{"formula": "B2 CsCl", "xc": "PBEsol", "mean high-frequency relative permittivity": 2.978, "n_avg (long-wavelength limit, mean over directions)": 1.726, "n_e − n_o": 0.000, "experiment": "electronic permittivity 2.63 (290 K), refractive index 1.642 (at 589 nm, coordination number 8)"}
{"formula": "ordered In₀.₇₅Ga₀.₂₅S", "sg": "Pm", "xc": "PBE+D3(BJ)", "remark": "doubtful", "mean high-frequency relative permittivity": 7.099}
{"formula": "zinc-blende BeS", "sg": "F-43m", "xc": "PBEsol", "mean high-frequency relative permittivity": 5.393, "n_avg (long-wavelength limit, mean over directions)": 2.322, "n_e − n_o": 0.000}
{"formula": "ordered Hf₀.₂₅Ti₀.₇₅O₂", "sg": "C222", "xc": "PBEsol", "mean high-frequency relative permittivity": 5.989, "n_avg (long-wavelength limit, mean over directions)": 2.447}
{"formula": "InAl₂P₂As", "sg": "Imm2", "xc": "PBEsol", "remark": "doubtful", "mean high-frequency relative permittivity": 9.671, "n_avg (long-wavelength limit, mean over directions)": 3.110}
{"formula": "AlBP₂", "sg": "P-4m2", "xc": "PBE", "remark": "doubtful", "mean high-frequency relative permittivity": 9.870, "n_avg (long-wavelength limit, mean over directions)": 3.142}
{"formula": "ordered Na₀.₇₅Li₀.₂₅Br", "sg": "P-43m", "xc": "PBE", "mean high-frequency relative permittivity": 2.394, "n_avg (long-wavelength limit, mean over directions)": 1.547, "n_e − n_o": 0.000}
{"formula": "WSeS", "sg": "Cm", "xc": "PBE+D3(BJ)", "mean high-frequency relative permittivity": 12.51, "n_avg (long-wavelength limit, mean over directions)": 3.537}
{"formula": "zinc oxide ZnO", "xc": "PBE", "remark": "doubtful", "mean high-frequency relative permittivity": 5.394, "n_avg (long-wavelength limit, mean over directions)": 2.322, "experiment": "electronic permittivity 3.73, refractive index 2.029 (wurtzite, one of two listed values)"}
{"formula": "BaSrTiSnO₆", "sg": "I-4", "xc": "PBEsol", "mean high-frequency relative permittivity": 5.151, "n_avg (long-wavelength limit, mean over directions)": 2.269, "n_e − n_o": 0.007}
{"formula": "Li4Cl3F", "sg": "Pm-3m", "xc": "r²SCAN", "mean high-frequency relative permittivity": 2.636, "n_avg (long-wavelength limit, mean over directions)": 1.623, "n_e − n_o": 0.000}
{"formula": "CsRbNaScF₆", "sg": "F-43m", "xc": "PBEsol", "mean high-frequency relative permittivity": 2.311}
{"formula": "vacancy-ordered double perovskite Rb₂PdCl₆", "xc": "PBEsol", "remark": "doubtful", "mean high-frequency relative permittivity": 3.780, "n_avg (long-wavelength limit, mean over directions)": 1.944}
{"formula": "scandium aluminum nitride Sc₂AlN₃", "sg": "P2₁/m", "xc": "r2SCAN+D3(BJ)-ATM", "remark": "doubtful", "mean high-frequency relative permittivity": 7.962}
{"formula": "LiAgNb₂N₃F₃", "sg": "C2", "xc": "PBEsol", "remark": "doubtful", "mean high-frequency relative permittivity": 9.024, "n_avg (long-wavelength limit, mean over directions)": 3.004}
{"formula": "Al₃AsPSb", "sg": "C222₁", "xc": "PBEsol", "remark": "doubtful", "mean high-frequency relative permittivity": 10.20, "n_avg (long-wavelength limit, mean over directions)": 3.194}
{"formula": "Ba4I5Cl3", "sg": "Pm", "xc": "LDA", "mean high-frequency relative permittivity": 4.252, "n_avg (long-wavelength limit, mean over directions)": 2.062}
{"formula": "ordered Na₀.₅Li₀.₅Ta₀.₅Nb₀.₅O₃", "sg": "R3", "xc": "PBEsol", "mean high-frequency relative permittivity": 4.118, "n_avg (long-wavelength limit, mean over directions)": 2.029, "n_e − n_o": -0.391}
{"formula": "ordered Sn₀.₇₅Ge₀.₂₅S₁.₅Se₀.₅", "sg": "P1", "xc": "r²SCAN", "mean high-frequency relative permittivity": 5.382, "n_avg (long-wavelength limit, mean over directions)": 2.320}
{"formula": "ordered Cs₀.₇₅K₀.₂₅Cl", "sg": "Pm-3m", "xc": "PBE", "mean high-frequency relative permittivity": 2.347, "n_avg (long-wavelength limit, mean over directions)": 1.532, "n_e − n_o": 0.000}
{"formula": "ordered Na₀.₂₅Li₀.₇₅I", "sg": "Pm-3m", "xc": "PBEsol", "mean high-frequency relative permittivity": 4.052, "n_avg (long-wavelength limit, mean over directions)": 2.013, "n_e − n_o": 0.000}
{"formula": "Li3PSe2S2", "sg": "Fmm2", "xc": "LDA", "mean high-frequency relative permittivity": 5.039, "n_avg (long-wavelength limit, mean over directions)": 2.245}
{"formula": "scandium zinc oxide Sc₂ZnO₄", "sg": "Fd-3m", "xc": "PBEsol", "mean high-frequency relative permittivity": 4.553, "n_avg (long-wavelength limit, mean over directions)": 2.134, "n_e − n_o": 0.000}
{"formula": "HfSiO₄", "sg": "I4₁/amd", "xc": "PBEsol", "mean high-frequency relative permittivity": 3.969, "n_avg (long-wavelength limit, mean over directions)": 1.992, "n_e − n_o": 0.058, "experiment": "HfSiO4 (phase not stated): electronic permittivity 3.8"}
{"formula": "ordered ZnSi₀.₇₅Ge₀.₂₅N₂", "sg": "P1", "xc": "PBE", "mean high-frequency relative permittivity": 5.177, "n_avg (long-wavelength limit, mean over directions)": 2.275}
{"formula": "Sr4TeSe3", "sg": "Pm-3m", "xc": "PBEsol", "mean high-frequency relative permittivity": 5.646, "n_avg (long-wavelength limit, mean over directions)": 2.376, "n_e − n_o": 0.000}
{"formula": "KRbMg4As2S2", "sg": "C222", "xc": "PBE", "remark": "doubtful", "mean high-frequency relative permittivity": 5.582, "n_avg (long-wavelength limit, mean over directions)": 2.362}
{"formula": "yttrium hafnium oxide Y₂Hf₂O₇", "sg": "C2/m", "xc": "PBEsol", "mean high-frequency relative permittivity": 3.674, "n_avg (long-wavelength limit, mean over directions)": 1.917}
{"formula": "AlInN2", "sg": "Cm", "xc": "PBE", "mean high-frequency relative permittivity": 6.160, "n_avg (long-wavelength limit, mean over directions)": 2.482}
{"formula": "ordered Ba₀.₅Sr₀.₅Te", "sg": "P4/mmm", "xc": "PBE", "mean high-frequency relative permittivity": 5.951, "n_avg (long-wavelength limit, mean over directions)": 2.439}
{"formula": "Na₂BiSbO₄", "sg": "C2", "xc": "PBE", "remark": "doubtful", "mean high-frequency relative permittivity": 4.825, "n_avg (long-wavelength limit, mean over directions)": 2.197}
{"formula": "perovskite KMgF₃", "xc": "r2SCAN+D3(BJ)", "mean high-frequency relative permittivity": 2.033, "n_avg (long-wavelength limit, mean over directions)": 1.426, "n_e − n_o": 0.000, "experiment": "electronic permittivity 2.04 (cubic perovskite), refractive index 1.392 (at 589 nm)"}